Calculated properties

According to PET-MAD-S 1.6 (machine-learned potential), a neutral Vac$_{\mathrm{Hf}}$ center (6-fold site) in Hf$_2$Zr$_2$CN$_2$ (space group R3m) (28-atom host supercell, chemical potentials taken from the elemental phases) has a formation enthalpy of 4.94 eV.

At the revPBE+D3(BJ) level, the (010) surface of CdP4 (space group P21/c) (7.7 Å film) (remark: doubtful: it includes the strain energy of another functional's geometry) shows a specific surface energy of 1.18 J/m².

At the PBE level, a sheet of GeBr2 shows an E$_{vac}$ − E$_{VBM}$ of 6.35 eV.

At the PET-OMat-S (machine-learned potential) level, the (0001) facet of Mn$_3$Sn (space group P6$_3$/mmc) (4.2 Å thin film) shows a specific surface energy of 1.20 J/m².